Calculated properties

| compound | theory | remark | Si-C distance in the transition state (breaking bond) [Å] | magnitude of the transition state's imaginary frequency (rigid slab) [cm-1] | net Bader charge on the adsorbate in the transition state [e] | zero-point correction to the forward barrier [eV] |
|---|---|---|---|---|---|---|
| reaction cyclo[CH(Si)CHCHCHCH]* → (Cp)* + Si* on Si/Ti-terminated Ti5Si3(0001) | rev-vdW-DF2 | the program warned about an electronic state | 2.34 | 152 | -1.06 | -0.02 |